Computed values

When an O atom (neighbours Ga at 1.98 Å (which has 6 O), In at 2.12 Å (5 O), In at 2.12 Å (5 O), Ga at 2.34 Å (5 O)) in amorphous In-Ga-O with In:Ga = 1:2 (sample 2, generated by quenching, no defect introduced, smeared by 1 eV, energy axis anchored to the peak position measured for ZnO) is calculated with r2SCAN with a full core hole (remark: not checked against measurements; a learned potential made the glass), the O K-edge XANES peak height (absolute cross section, peak 1 of 3) is 0.72 Mb, the σ_peak (O K-edge, 2nd of 3 peaks) is 0.82 Mb and the O K-edge XANES peak cross-section (peak 3 of 3) is 0.87 Mb. We ran r2SCAN with half a core hole on an O atom (of a hydroxyl; neighbours Zn at 1.97 Å (which has 4 O), Zn at 2.01 Å (5 O), Zn at 2.05 Å (4 O); H at 0.980 Å; 0.98 Å from the defect) at interstitial H (charge +1; as a hydroxyl; nearest metals Zn at 2.3 Å, Zn at 2.4 Å, Ga at 2.5 Å, Zn at 2.5 Å and Zn at 2.6 Å) in amorphous Ga-Zn oxide (Ga:Zn = 1:2) (1 eV broadening, energy scale calibrated to ZnO's measured peak) (remark: not checked against measurements; a learned potential made the glass) and found that its O K-edge XANES peak height (absolute cross section, peak 1 of 2) is 1.54 Mb and its σ_peak (O K-edge, 2nd of 2 peaks) is 0.68 Mb. We ran r2SCAN with a full core hole on an O atom (neighbours In at 2.05 Å (which has 5 O), In at 2.21 Å (6 O), In at 2.21 Å (5 O)) in amorphous In-Zn-O with In:Zn = 5:1 (sample 7, generated by quenching, no defect introduced, smeared by 1 eV, energy axis anchored to the peak position measured for ZnO) (remark: not checked against measurements; a learned potential made the glass) and found that its O K-edge XANES peak height (absolute cross section, peak 1 of 4) is 1.04 Mb, its σ_peak (O K-edge, 2nd of 4 peaks) is 0.74 Mb, its O K-edge XANES peak cross-section (peak 3 of 4) is 0.59 Mb and its photoabsorption cross-section σ at O K-edge peak 4 of 4 is 0.60 Mb. We ran r2SCAN with half a core hole on an O atom (neighbours Ga at 1.85 Å (which has 4 O), In at 2.10 Å (5 O), In at 2.19 Å (5 O), In at 2.64 Å (6 O)) in amorphous In-Ga oxide (In:Ga = 3:1) (defect-free, quenched sample 6, 1 eV broadening, energy scale calibrated to ZnO's measured peak) (remark: not checked against measurements; a learned potential made the glass) and found that its O K-edge XANES peak height (absolute cross section, peak 1 of 3) is 0.94 Mb, its σ_peak (O K-edge, 2nd of 3 peaks) is 1.20 Mb and its O K-edge XANES peak cross-section (peak 3 of 3) is 0.51 Mb. When an O atom (neighbours Zn at 1.97 Å (which has 4 O), Zn at 2.09 Å (5 O), In at 2.10 Å (5 O), In at 2.18 Å (6 O)) in amorphous In-Ga-Zn-O (In:Ga:Zn = 2:1:2) (sample 7, generated by quenching, no defect introduced, smeared by 1 eV, energy axis anchored to the peak position measured for ZnO) is calculated with r2SCAN with a full core hole (remark: not checked against measurements; a learned potential made the glass), the O K-edge XANES peak height (absolute cross section, peak 1 of 2) is 0.94 Mb and the σ_peak (O K-edge, 2nd of 2 peaks) is 0.69 Mb. We ran LAK with a full core hole on r2SCAN geometries on an O atom (neighbours Zn at 1.88 Å (which has 3 O), Zn at 1.93 Å (5 O), Zn at 1.94 Å (4 O); 3.32 Å from the defect) at an O vacancy (charge 0; the missing O was bonded to 2 In and 2 Zn; nearest metals Zn at 1.7 Å, In at 2.0 Å, In at 2.1 Å, Zn at 2.4 Å and In at 3.2 Å) in amorphous In-Ga-Zn-O (In:Ga:Zn = 1:1:2) (1 eV smearing, energy calibration from the experimental ZnO peak position) (remark: not checked against measurements; a learned potential made the glass) and found that its O K-edge XANES peak height (absolute cross section, peak 1 of 3) is 0.86 Mb, its σ_peak (O K-edge, 2nd of 3 peaks) is 0.74 Mb and its O K-edge XANES peak cross-section (peak 3 of 3) is 0.51 Mb. We ran r2SCAN with half a core hole on an O atom (neighbours Ga at 1.84 Å (which has 4 O), Zn at 1.89 Å (5 O), In at 2.00 Å (5 O)) in amorphous In-Ga-Zn oxide (In:Ga:Zn = 3:2:1) (defect-free, quenched sample 1, 1 eV broadening, energy scale calibrated to ZnO's measured peak) (remark: not checked against measurements; a learned potential made the glass) and found that its O K-edge XANES peak height (absolute cross section, peak 1 of 3) is 1.14 Mb, its σ_peak (O K-edge, 2nd of 3 peaks) is 0.57 Mb and its O K-edge XANES peak cross-section (peak 3 of 3) is 0.49 Mb. When an O atom (neighbours Ga at 1.84 Å (which has 4 O), Ga at 1.91 Å (5 O), In at 2.22 Å (5 O); 2.49 Å from the defect) at an O vacancy (charge 0; the missing O was bonded to 1 In and 2 Ga; nearest metals Ga at 1.5 Å, In at 1.9 Å, Ga at 2.4 Å, Ga at 3.3 Å and Ga at 3.7 Å) in amorphous In-Ga-Zn-O (In:Ga:Zn = 2:3:1) (1 eV smearing, energy calibration from the experimental ZnO peak position) is calculated with LAK with a full core hole on r2SCAN geometries (remark: not checked against measurements; a learned potential made the glass), the O K-edge XANES peak height (absolute cross section, peak 1 of 3) is 1.08 Mb, the σ_peak (O K-edge, 2nd of 3 peaks) is 0.81 Mb and the O K-edge XANES peak cross-section (peak 3 of 3) is 0.71 Mb. When an O atom (neighbours Ga at 1.86 Å (which has 4 O), In at 2.11 Å (5 O), In at 2.29 Å (6 O), In at 2.39 Å (7 O)) in amorphous In-Ga oxide (In:Ga = 2:1) (defect-free, quenched sample 8, 1 eV broadening, energy scale calibrated to ZnO's measured peak) is calculated with LAK with a full core hole on r2SCAN geometries (remark: not checked against measurements; a learned potential made the glass), the O K-edge XANES peak height (absolute cross section, peak 1 of 4) is 1.08 Mb, the σ_peak (O K-edge, 2nd of 4 peaks) is 0.58 Mb, the O K-edge XANES peak cross-section (peak 3 of 4) is 0.71 Mb and the photoabsorption cross-section σ at O K-edge peak 4 of 4 is 0.47 Mb. We ran LAK with a full core hole on r2SCAN geometries on an O atom (neighbours Zn at 1.94 Å (which has 4 O), Zn at 1.94 Å (4 O), Zn at 2.10 Å (5 O), In at 2.23 Å (6 O)) in amorphous In-Zn oxide (In:Zn = 1:5) (defect-free, quenched sample 3, 1 eV broadening, energy scale calibrated to ZnO's measured peak) (remark: not checked against measurements; a learned potential made the glass) and found that its O K-edge XANES peak height (absolute cross section, peak 1 of 3) is 1.20 Mb, its σ_peak (O K-edge, 2nd of 3 peaks) is 0.81 Mb and its O K-edge XANES peak cross-section (peak 3 of 3) is 0.41 Mb. When an O atom (neighbours Ga at 1.86 Å (which has 4 O), Ga at 1.90 Å (4 O), Zn at 2.10 Å (4 O)) in amorphous InGaZnO4 generated with a cooling rate of 270 K/ps (sample 8, generated by quenching, no defect introduced, smeared by 1 eV, energy axis anchored to the peak position measured for ZnO) is calculated with r2SCAN with half a core hole (remark: not checked against measurements; a learned potential made the glass), the O K-edge XANES peak height (absolute cross section, peak 1 of 2) is 0.98 Mb and the σ_peak (O K-edge, 2nd of 2 peaks) is 1.39 Mb. We ran r2SCAN with half a core hole on an O atom (neighbours Ga at 1.84 Å (which has 4 O), Ga at 1.90 Å (5 O), Ga at 1.91 Å (3 O); 2.96 Å from the defect) at an O vacancy (charge 0; the missing O was bonded to 1 In and 2 Ga; nearest metals Ga at 1.3 Å, Ga at 1.7 Å, In at 2.5 Å, Ga at 3.1 Å and Ga at 3.4 Å) in amorphous In-Ga-Zn-O (In:Ga:Zn = 1:4:1) (1 eV smearing, energy calibration from the experimental ZnO peak position) (remark: not checked against measurements; a learned potential made the glass) and found that its O K-edge XAS cross section at the maximum of the sole peak is 1.25 Mb. We ran r2SCAN with a full core hole on an O atom (neighbours Ga at 1.84 Å (which has 4 O), Ga at 1.88 Å (5 O), Zn at 2.03 Å (4 O)) in amorphous In-Ga-Zn-O (In:Ga:Zn = 1:2:1) (sample 5, generated by quenching, no defect introduced, smeared by 1 eV, energy axis anchored to the peak position measured for ZnO) (remark: not checked against measurements; a learned potential made the glass) and found that its O K-edge XANES peak height (absolute cross section, peak 1 of 2) is 1.36 Mb and its σ_peak (O K-edge, 2nd of 2 peaks) is 0.33 Mb. When an O atom (neighbours Ga at 1.80 Å (which has 4 O), Ga at 1.96 Å (5 O), Ga at 1.98 Å (5 O)) in am-Ga2O3 (no defects, quench no. 7, restructured to lower energy, spectral broadening 1 eV, energy calibration based on the experimental peak position of ZnO) is calculated with LAK with a full core hole on r2SCAN geometries (remark: not checked against measurements; a learned potential made the glass), the O K-edge XANES peak height (absolute cross section, peak 1 of 2) is 1.36 Mb and the σ_peak (O K-edge, 2nd of 2 peaks) is 0.58 Mb. We ran r2SCAN with a full core hole on an O atom (neighbours Zn at 1.90 Å (which has 5 O), Zn at 1.90 Å (4 O), Zn at 1.94 Å (4 O)) in amorphous In-Ga-Zn-O (In:Ga:Zn = 1:1:4) (sample 5, generated by quenching, no defect introduced, smeared by 1 eV, energy axis anchored to the peak position measured for ZnO) (remark: not checked against measurements; a learned potential made the glass) and found that its O K-edge XANES peak height (absolute cross section, peak 1 of 3) is 1.00 Mb, its σ_peak (O K-edge, 2nd of 3 peaks) is 0.50 Mb and its O K-edge XANES peak cross-section (peak 3 of 3) is 0.49 Mb. When an O atom (of a hydroxyl; neighbours In at 2.18 Å (which has 5 O), In at 2.30 Å (6 O), In at 2.63 Å (6 O); H at 0.978 Å; 0.98 Å from the defect) at interstitial H (charge +1; as a hydroxyl; nearest metals Zn at 2.7 Å, In at 2.7 Å, In at 2.9 Å, Zn at 3.0 Å and In at 3.2 Å) in amorphous In-Zn-O with In:Zn = 2:1 (1 eV smearing, energy calibration from the experimental ZnO peak position) is calculated with r2SCAN with half a core hole (remark: not checked against measurements; a learned potential made the glass), the O K-edge XANES peak height (absolute cross section, peak 1 of 2) is 0.77 Mb and the σ_peak (O K-edge, 2nd of 2 peaks) is 1.46 Mb.